{"compound": "CaCu", "space_group": "Pm-3m, #221", "method": "r2SCAN", "calculated density [g/cc]": 3.91, "energy relative to competing phases [meV per atom]": 119, "cohesive energy [eV per atom]": 2.98, "density of states at the Fermi energy [per eV per atom]": 0.74, "observed": "CaCu (α, Pnma): density 3.52 g/cm³ (X-ray diffraction)"}
{"compound": "SrLuPd2Ag", "space_group": "Pmmn", "method": "r2SCAN", "E_form [eV per atom]": -0.65}
{"compound": "CaLa2O6Ti", "space_group": "R-3, #148", "method": "r2SCAN", "K0 [GPa]": 130}
{"compound": "hemimorphite (Zn4Si2O7(OH)2·H2O)", "method": "r2SCAN", "total magnetic moment per atom [μ_B/atom]": 0.00}
{"compound": "(001) Al5La4Ru3 surface", "space_group": "Amm2, #38", "method": "r2SCAN", "surface energy [J m-2]": 1.16}
{"compound": "Li2MgO2", "space_group": "P-3m1", "method": "DD-r²SCANH", "calculated E_gap [eV]": 8.93}
{"compound": "lead aluminate", "space_group": "Ama2, #40", "method": "r2SCAN", "total magnetic moment per atom [μ_B/atom]": 0.00}
{"compound": "GaSb containing 10^20.62 Zn atoms/cm³, grown at 700 °C and anion richness 0.8 (0 = anion-poor, 1 = anion-rich)", "method": "VASP (PBEsol with hybrid band edges)", "log10 hole carrier concentration (cm-3)": 20.58}